crystal & space group & theory & E − E(R3m, form 1) [meV atom⁻¹] \\
\hline
rock-salt ZnS & Fm-3m & r2SCAN meta-GGA & 312.7 \\